Pt1 Sb1 Si1 [Pbca]
functional: GW (G₀W₀@HSE06)
theoretical band gap with spin-orbit coupling: 0.34 eV

O9 P2 Ti2 [P1̄]
functional: r²SCAN
rms displacement at 298 K (O, a): 0.109 Å
rms displacement at 298 K (O, b): 0.118 Å
rms displacement at 298 K (O, c): 0.112 Å

Cr1 Zn12 [I4/mmm]
functional: r²SCAN + SOC
orbital moments (spins along c, Cr): -0.016 μB
orbital moments (spins along a, Cr): -0.016 μB

Au1 Bi4 Mg10 [I4/m]
functional: r²SCAN+rVV10
field gradient Vzz (Au): 0.64 ×10²¹ V/m²
field gradient's asymmetry (Au): 0.00
quadrupole coupling size (Au): 8.50 MHz
highest NQR line (Au): 4.25 MHz

Fe5 Ni3 [Fmmm]
functional: r²SCAN
remark: elastically unstable
elastic constant (C55): -24.7 GPa

K3VO3S [P21/m], F on O's site, site 2e at 0.69 0.25 0.52, in the growth that favours it most
functional: r²SCAN with HSE06 band edges
formation energy with Fermi level in mid gap: 0.63 eV

As1 Ba2 Sr1 [R3m]
functional: r²SCAN+rVV10
quadrupole coupling size (As): 28.2 MHz
highest NQR line (As): 14.1 MHz

O9 Pb3 Ti2 Zr1 [Cm], Pb-on-Zr antisite defect, in the growth that favours it most
functional: r²SCAN with HSE06 band edges
formation energy with Fermi level in mid gap: 0.88 eV

Ni5 Pd1 Pt6 [Cmmm]
functional: r²SCAN + SOC
magnetic anisotropy constant: 1.15 MJ/m³
magnetic anisotropy energy: 0.23 meV per magnetic atom
magnetic anisotropy field: 5.6 T
magnetic hardness parameter: 2.31
bound on the energy product: 54 kJ/m³

C₂H₆N₄O₄PRb [Fdd2], at 300 K
functional: r²SCAN+rVV10
frequency below which heat is carried in 100 nm grains (90%): 131 cm-1

Cr2 Fe1 K1 O8 [C2/m]
functional: r²SCAN + SOC
orbital moments (spins along [0.97 0 1], Fe): 0.014 μB
orbital moments (spins along b, Fe): 0.013 μB

Pt5 Ru1 [C2/m]
functional: r²SCAN
field gradient's asymmetry (Ru): 0.48

RhSn₂ deposited on GaN (0001)
functional: r²SCAN
interface energy: 1.43 J/m²

Cr1 H6 Na1 Rb2 [Fm3̄m]
functional: r²SCAN + SOC
magnetic anisotropy constant: -0.0093 MJ/m³
magnetic anisotropy energy: -0.0085 meV per magnetic atom

Fe2 Hf1 Ta1 [P4/mmm]
functional: r²SCAN + SOC
orbital moments (spins along b, Fe): 0.025 μB
orbital moments (spins along c, Fe): 0.019 μB

CsFeH₃CP₂O₁₀ [P2₁/c]
functional: r²SCAN + SOC
orbital moments (spins along [0.11 0 1], Fe): 0.014 μB
orbital moments (spins along [1 0 0.26], Fe): 0.014 μB

α-elemental terbium
functional: r²SCAN+D4
remark: in its own antiferromagnetic order; 4f moments left out
net moment: 0.00 μB per atom
observed: saturation moment per atom 9.34 μB (hcp, 0 K)

Co1 Ir5 Rh4 [P4/mmm]
functional: r²SCAN + SOC
magnetic anisotropy constant: 0.58 MJ/m³
magnetic anisotropy energy: 0.50 meV per magnetic atom

Cr2 F11 K1 Sr2 [I4/mmm]
functional: r²SCAN + SOC
magnetic anisotropy constant: -0.031 MJ/m³
magnetic anisotropy energy: -0.023 meV per magnetic atom

In₂O₃ glass, N replacing O, mean over sites, Fermi level at the valence band's top, against N2 molecules and O2 molecules
functional: r²SCAN
remark: the same calculation in HSE06 failed its lab check; a learned potential made the glass
formation energy (charge +1): 4.00 eV
formation energy (charge 0): 4.85 eV
formation energy (charge -1): 5.77 eV

Au1 Ca1 Ga1 In1 [C2/m], Mössbauer signal from 197Au nuclei
functional: r²SCAN
quadrupole splitting (Au): -1.01 mm/s
field gradient Vzz (Au): -8.33 ×10²¹ V/m²
field gradient's asymmetry (Au): 0.94

Fe1 Zn3 Zr4 [P4/mmm]
functional: r²SCAN + SOC
orbital moments (spins along c, Fe): 0.040 μB
orbital moments (spins along a, Fe): 0.033 μB

Zn3(AsO4)2·4H2O [P-1], holes
functional: HSE06 + SOC
remark: The holes are so heavy that they may hop rather than move in bands, which the calculation assumes
highest power factor over relaxation time (300 K): 12 ×10¹⁰ W/(m K² s)
highest power factor over relaxation time (600 K): 14 ×10¹⁰ W/(m K² s)
highest power factor over relaxation time (900 K): 14 ×10¹⁰ W/(m K² s)

SrBi2Nb2O9 [Cmc21], O vacancy, site 4a at 0 0.3 0.46
functional: r²SCAN with HSE06 band edges
remark: further charges may be stable
transition level below conduction band (+2/+1): 0.26 eV

Au1 Cu1 Se3 Te1 [P2₁/m], CB electrons
functional: r²SCAN + SOC
remark: The undoped crystal's own electrons and holes change the coefficient by 10 μV/K or more up to 10¹⁹ per cm³ at 300 K, up to 10²⁰ at 600 K and up to 10²⁰ at 900 K, and the second set's often at heavier doping and lower temperature too. Those values hang on the gap, and on giving electrons and holes the same relaxation time. r2SCAN usually makes a gap too narrow. HSE06 gives these bands a gap of 0.37 eV
Seebeck coefficient at 600 K (doping 1e+21 per cm³): -53 μV/K

P2 S6 Zr1 [Fdd2]
functional: r²SCAN+rVV10 and r²SCAN
hole polaron mass: 2.9 m_e

geikielite (MgTiO3) [R-3], interstitial O
functional: r²SCAN with HSE06 band edges
remark: further charges may be stable
transition level above valence band (+4/+3): 0.17 eV

LaNbO4 [I41/a], interstitial Nb
functional: r²SCAN with HSE06 band edges
remark: further charges may be stable
transition level above valence band (+1/0): 4.44 eV
transition level below conduction band (+1/0): 1.34 eV
transition level above valence band (0/-1): 4.76 eV
transition level below conduction band (0/-1): 1.02 eV

Al2 Bi2 O7 Sr1 [R32], at 300 K
functional: r²SCAN
frequency below which heat is carried in 100 nm grains (90%): 240 cm-1

As1 P3 Si2 Zn2 [C2], Al replacing Zn, in the growth that favours it most
functional: r²SCAN with HSE06 band edges
remark: further charges may be stable
formation energy with Fermi level at valence band top (charge -1): 3.62 eV

Co12 P7 Y2 [P6̄]
functional: r²SCAN + SOC
magnetic anisotropy constant: -0.055 MJ/m³
magnetic anisotropy energy: -0.0094 meV per magnetic atom

MnTiS3 [R-3]
functional: r²SCAN + SOC
orbital moments (spins along c, Mn): 0.004 μB
orbital moments (spins along a, Mn): 0.005 μB